Computed values

DFT-PBE gives monoclinic TaNb2V3N6 (space group #6) (uniaxial strain ∥ [010]: -3%, transverse dimensions constant) a theoretical energy gap of 0.00 eV.
WC gives trigonal NiAs2O6 (space group #162) a volume of 9.8 Å3/atom.
DFT-PBEsol gives monoclinic Ge3Si2C3 (space group #6) a volume of 13.7 Å3/atom.
DFT-PBEsol gives rhombohedral ordered HgS0.2Se0.8 (space group #160) (+1% [0001] uniaxial strain) an a-axis lattice constant of 4.295 Å, a c of 53.34 Å, a crystal density of 7.898 g/cc, a mean NN distance of 2.629 Å, a minimum first-shell distance around Se of 2.655 Å and a longest center-to-vertex distance in the Se coordination polyhedron of 2.674 Å.
DFT-PBE gives Ni2MnGa (space group Fm-3m) (-1% biaxial strain in the (001) plane) an electronic density of states near the Fermi level (within about 0.2 eV) of 0.700 states/eV per atom, an average Fermi velocity of 4.125 10⁵ m/s, a spin polarization near EF of -33.74 %, a highest spin moment of any atom of 3.302 Bohr magnetons, a total energy per atom referenced to zero strain of -0.074 meV per atom and a direction-averaged in-plane stress σip (positive for tension) of 0.039 GPa. Experiment gives unstrained Ni2MnGa (L2_1 austenite, Fm-3m) an ordered moment of 3.84 μB (for Mn, neutron diffraction).
SevenNet-l3i5 (machine-learned potential) gives tetragonal Nd2VCrO6 (space group #123) (external pressure of 4 GPa) a volume of 11.7 Å3/atom.
PET-OMAD-S (machine-learned potential) gives monoclinic HfTaC2 (space group #12) (P4/mmm configuration) a volume of 11.5 Å3/atom.
PET-OMat-S (machine-learned potential) gives trigonal InAl2As3 (space group #156) a K0 of 59 GPa.